Computed values

TaCoBaO<sub>5</sub> (C2/c) was studied in HSE03, where its theoretical VBM–CBM gap equals 2.12 eV.
Within HSE06, GeSb2Te4 (C2/m) is found to have a theoretical VBM–CBM gap of 0.57 eV.
The (100) surface of TaNi4Ga (C2/m) (8.5 Å film) was studied in vdW-DF2, where its theoretical VBM–CBM gap equals 0.00 eV.
Within mBEEF, a sheet of Ga4S3Te3 (Cm) (2 layers) is found to have a theoretical VBM–CBM gap of 0.00 eV.
Within rev-vdW-DF2, Pt3TiTeSe7 (Cm) is found to have a theoretical VBM–CBM gap of 0.00 eV.
Within TASK, the (1 0 0) facet of GeO<sub>2</sub> (Pnma) (film 4.8 angstroms in thickness) is found to have a theoretical VBM–CBM gap of 4.29 eV. In experiments on bulk GeO2 (rutile, P42/mnm), the band gap is 4.68 eV.
Within r2SCAN, the (001) surface of Ti2NbCo3 (Imma) (5.9 Å film) is found to have a theoretical VBM–CBM gap of 0.00 eV.
Within HISS, the (1 0 0) facet of InAu<sub>2</sub>Hf<sub>2</sub> (P4<sub>2</sub>/mnm) (film 11.2 angstroms in thickness) is found to have a theoretical VBM–CBM gap of 0.00 eV.
The (1 0 1) facet of SnNiHf<sub>4</sub> (P4/mcc) (film 6.3 angstroms in thickness) was studied in HSE06, where its theoretical VBM–CBM gap equals 0.00 eV.
The (11-20) facet of NiCo<sub>2</sub>Fe<sub>2</sub> (R3m) (film 3.7 angstroms in thickness) was studied in HSE06, where its theoretical VBM–CBM gap equals 0.00 eV.
Within PBEsol, the (11-20) facet of NiZrGe (P6<sub>3</sub>mc) (film 8.1 angstroms in thickness) is found to have a theoretical VBM–CBM gap of 0.00 eV.
ordered Rb<sub>0.5</sub>Cs<sub>0.5</sub>Au<sub>2</sub>As (F222) was studied in PBEsol, where its theoretical VBM–CBM gap equals 0.63 eV.
Ag<sub>2</sub>MgSiS<sub>4</sub> (I-42m) was studied in r2SCAN+D3(BJ), where its theoretical VBM–CBM gap equals 2.04 eV.
Sc<sub>2</sub>S<sub>3</sub> (P-3m1) was studied in HSE06+D3, where its theoretical VBM–CBM gap equals 2.62 eV. Measurements on Sc2S3 (Fddd) find a band gap of 2.8 eV.
Sc<sub>2</sub>SbS (Pnma) was studied in PBEsol, where its theoretical VBM–CBM gap equals 0.00 eV.
Within v2-sregTM, a (100) thin film of AlInSrTe<sub>4</sub> (slab thickness of about 12 Å, indexed in the ordered cell, Te atoms nearest the surface replaced with Se) is found to have a theoretical VBM–CBM gap of 1.49 eV.
Within r2SCANh, Na<sub>2</sub>KCs<sub>3</sub>P<sub>3</sub>H<sub>3</sub> (R3) is found to have a theoretical VBM–CBM gap of 1.82 eV.
The (10-10) facet of Ga<sub>3</sub>PdPt<sub>2</sub>Mg<sub>3</sub> (P-62m) (film 6.0 angstroms in thickness) was studied in HSE06, where its theoretical VBM–CBM gap equals 0.00 eV.
Within r2SCAN, a (010) thin film of Sn<sub>2</sub>Ir<sub>2</sub>Ba (slab thickness of about 12 Å, indexed in the ordered cell, Sn atoms nearest the surface replaced with Pb) is found to have a theoretical VBM–CBM gap of 0.00 eV.
SnAu<sub>3</sub>Ag<sub>5</sub> (Imm2) was studied in HSE06, where its theoretical VBM–CBM gap equals 0.00 eV.
Ni<sub>6</sub>PtPdCo<sub>2</sub>Fe<sub>6</sub> (Fmm2) was studied in r2SCAN, where its theoretical VBM–CBM gap equals 0.00 eV.
Within HISS, a (0001) thin film of Ni<sub>6</sub>Sc<sub>2</sub>Si (slab thickness of about 11 Å, indexed in the ordered cell, Ni atoms nearest the surface replaced with Fe) is found to have a theoretical VBM–CBM gap of 0.00 eV.
The (1 1 0) facet of SnRh<sub>2</sub> (Pnma) (film 6.7 angstroms in thickness) was studied in HSE12, where its theoretical VBM–CBM gap equals 0.00 eV.
The (110) surface of Zr2NbRh (P4/mmm) (11.6 Å film) was studied in HSE06, where its theoretical VBM–CBM gap equals 0.00 eV.